Simulation summary

tetragonal Sc<sub>5</sub>RuAl<sub>4</sub> (P4/mmm)
functional: r2SCAN meta-GGA
elastic constant (C11): 143 GPa
elastic constant (C12): 69.2 GPa
elastic constant (C13): 79.8 GPa
elastic constant (C33): 98.8 GPa
elastic constant (C44): 90.7 GPa
elastic constant (C66): 93.0 GPa

tetragonal Sr<sub>2</sub>MnIrO<sub>6</sub> (I4/m)
functional: r2SCAN+U
elastic constant (C11): 248 GPa
elastic constant (C12): 90.7 GPa
elastic constant (C13): 117 GPa
elastic constant (C33): 212 GPa
elastic constant (C44): 63.4 GPa
elastic constant (C66): 81.2 GPa

BaFeCr2O8 (C2/m)
functional: r2SCAN+U
elastic constant (C44): 26.2 GPa
elastic constant (C55): 21.9 GPa
elastic constant (C66): 23.3 GPa
elastic constant (C15): -14.8 GPa
elastic constant (C25): -8.4 GPa
elastic constant (C35): -4.8 GPa

tetragonal SrAuAl<sub>3</sub> (I4mm)
functional: r2SCAN meta-GGA
elastic constant (C11): 130 GPa
elastic constant (C12): 26.0 GPa
elastic constant (C13): 59.0 GPa
elastic constant (C33): 117 GPa
elastic constant (C44): 47.9 GPa
elastic constant (C66): 40.2 GPa